First-principles data

[r2SCAN] α-Al2O3, defect pair of an interstitial hydrogen atom and carbon on the oxygen site, charge +3, C1 symmetry, local vibrational mode: the 3rd highest of 4, a bend or wag of H across its bond to C: kinetic energy distribution (KED) fraction for the H atom in the defect = 0.91, mode kinetic energy fraction on O at 1.47 Å from the defect's C = 0.05, mode kinetic energy fraction on O at 1.51 Å from the defect's C = 0.03, polar angle θ of the displacement relative to c (defect H) = 89 °